First-principles data

Zr₃Ga in contact with amorphous Al₂O₃ | r2SCAN with HSE06 band edges (remark: a learned potential made the glass; doubtful) | hole barrier 4.596 eV
Sn substituting for Ga or In at the In₀.₅Ga₀.₅P/GaAs(001) interface, impurity sheet density 1.56×10¹⁴ cm⁻² | HSE06 | energy relative to the main interface site (in place of Ga, in the interior of GaAs) 0.06 eV | energy relative to the main interface site (in place of Ga, in the fourth atomic layer of GaAs) 0.01 eV | energy relative to the main interface site (in place of Ga, in the second atomic layer of GaAs) 0.00 eV | energy relative to the main interface site (in place of Ga, in the interior of In0.5Ga0.5P) 0.12 eV
H as an interstitial at the interface of CoSi2(001) on Si(001), with half a plane of Co, 1.69×10¹⁴ per cm² | HSE06 (remark: an idealized interface; the same calculation in r2SCAN failed its lab check) | shift of the electron barrier (doped less clean) -0.08 eV
MoSi₂/Si(110) contact, with segregated Hf | r2SCAN with HSE06 band edges (remark: this method failed its lab check) | electron barrier 0.49 eV | hole barrier 0.63 eV
As in place of Si at the interface of NiSi2(111) on Si(111), type A, 1.95×10¹⁴ per cm² | r²SCAN (remark: an idealized interface; this method failed its lab check) | segregation energy (from the interior of Si) -0.43 eV | segregation energy (from the interior of NiSi2) -0.87 eV | partition energy (inside NiSi2 less inside Si) 0.44 eV
Sb occupying the Si site at the SiO₂/Si(001) boundary, abrupt model, impurity sheet density 1.69×10¹⁴ cm⁻² | HSE06 (remark: a nearly equal site gives another shift; includes band bending; an idealized interface; this method failed its lab check) | potential step from the dopant (rise of SiO2's bands against Si's) -0.58 eV
CaAl₂/AlN(0001̄) contact | r²SCAN | interface energy 1.71 J/m²
In0.375Al0.625Sb/InAs0.5625Sb0.4375 on In0.5625Ga0.4375Sb(001) | HSE06+SOC (remark: a layer has next to no gap) | electron barrier from the first layer into the second -1.179 eV | hole barrier from the first layer into the second -0.023 eV | computed first layer's gap 1.148 eV | computed second layer's gap -0.053 eV
tetragonal CuGaTe₂(103)/chalcopyrite CuInTe₂(103), coincidence cell 2 | HSE06 (remark: not checked against measurements) | valence offset (film less substrate) 0.05 eV | conduction offset (film less substrate) 0.42 eV
bilayer with PtTeS on top of MoₓW₁₋ₓS₂ (x = 0.75) | r2SCAN+rVV10 with HSE06 band edges | electron barrier from the lower sheet into the upper -1.116 eV
RuAl(110) on top of HfO₂(100) (polar orthorhombic hafnia structure) | r2SCAN+rVV10 (remark: this method failed a lab check: a work of adhesion's change between two substrates) | work of separation 1.70 J/m² | work of adhesion (at most twice the metal's surface energy) 1.70 J/m² | contact angle 112 degrees
KNbO3/BiGaO3 on PbTiO3(001) | a dielectric-dependent hybrid+SOC (remark: this method failed a lab check: barrier for electrons) | electron barrier from the first layer into the second 0.850 eV
F-43m CdSe(110) on I-42d CuGaTe2(110) | r2SCAN+rVV10 with HSE06 band edges | valence offset (film less substrate) -1.06 eV
IrO₂/AlP(001) contact | r²SCAN | interface energy -4.19 J/m²
YGa₂/GaAs(110) contact | r2SCAN with HSE06 band edges (remark: this method failed its lab check) | electron barrier 0.48 eV | hole barrier 0.74 eV
LaGa₂/AlN(0001̄) contact | r2SCAN with HSE06 band edges (remark: this method failed its lab check) | electron barrier 2.92 eV | hole barrier 2.69 eV
YCu5 on 3C-SiC(110) | r²SCAN | interface energy 1.66 J/m²
film of orthorhombic YF₃(101) on cubic Fe(110) | r2SCAN+rVV10 (remark: an idealized interface; this method failed its lab check) | inverse interface capacitance with frozen ions 0.4 m²/F | added equivalent oxide thickness with frozen ions 0.1 Å
P-3m1 Pr2O3(0001) on P4/nmm ThOSe(001) | r2SCAN+rVV10 with HSE06 band edges (remark: 4f levels left out) | valence offset (film less substrate) -0.31 eV | conduction offset (film less substrate) 3.58 eV
Ru(0001) on ZrO2(110) (polar orthorhombic hafnia structure) | r2SCAN+rVV10 | spacing 1.87 Å
monolayer PtTe2 on 1T-TaS2 | r2SCAN+rVV10 with HSE06 band edges (remark: this method failed a lab check: a barrier's change between two contacts, against spectra) | electron barrier 0.851 eV | hole barrier -0.20 eV
amorphous Al₀.₅Hf₀.₅O₁.₅N₀.₁₇/GaP | dielectric-dependent PBE0 (remark: a learned potential made the glass; this method failed its lab check) | computed insulator gap 5.747 eV
amorphous Hf₀.₉Sc₀.₁O₁.₉₅/GaP | r2SCAN with hybrid band edges (remark: a learned potential made the glass; this method failed its lab check) | electron barrier 1.496 eV | hole barrier 2.329 eV
chalcopyrite CuAlTe₂(001)/tetragonal CdSnAs₂(100), coincidence cell 2 | r2SCAN+rVV10 with dielectric-dependent hybrid r2SCAN band edges (remark: not checked against measurements) | valence offset (film less substrate) 0.19 eV | conduction offset (film less substrate) 2.24 eV